DFT results

Task: estimate the r2SCAN+rVV10 result for tetragonal AgAlSnTe4 [I-4].
Answer: net magnetization 0.0 μB per atom

Q: What does r2SCAN+rVV10 give for trigonal NaPbLaCl6 [P3]?
A: The net magnetization is 0.0 μB per atom.

Task: estimate the DFT-r2SCAN result for hexagonal BaPtBi [P63/mmc].
Answer: net magnetization 0.0 μB per atom

Q: What does r2SCAN+rVV10 give for monoclinic KI3Cl2 [P2/c]?
A: The net magnetization is 0.0 μB per atom.

Task: estimate the DFT-r2SCAN result for half-Heusler ErAuPb (remark: 4f moments left out).
Answer: net magnetization 0.0 μB per atom

Task: estimate the DFT-r2SCAN result for CaTa2(BO3)4 [P-1].
Answer: net magnetization 0.0 μB per atom

Q: What does DFT-r2SCAN give for orthorhombic Li5CuN2 [Pmmm]?
A: The net magnetization is 0.0 μB per atom.

Task: estimate the DFT-r2SCAN result for orthorhombic TaNi3 [Pmmn].
Answer: net magnetization 0.0 μB per atom

Q: What does r2SCAN+rVV10 give for rhombohedral HgCrF8 [R-3]?
A: The net magnetization is 0.0 μB per atom.

Task: estimate the DFT-r2SCAN result for tetragonal K2AgTaO4 [P4/mmm].
Answer: net magnetization 0.0 μB per atom

Task: estimate the DFT-r2SCAN result for Cr2Ti2CN3 [Imm2].
Answer: net magnetization 0.6 μB per atom

Task: estimate the r2SCAN+rVV10 result for cubic Cs2RbYCl6 [Fm-3m].
Answer: net magnetization 0.0 μB per atom